Simulation summary

| compound | system | theory | remark | distance from the Ar atom to its nearest neighbour, O (charge +4) [Å] | distance from the Ar atom to its nearest neighbour, O (charge 0) [Å] |
|---|---|---|---|---|---|
| yttrium aluminum garnet (Y₃Al₅O₁₂) | Ar interstitial (Arᵢ) | DD-RSH-CAM | this charge state isn't settled | 2.46 | 2.35 |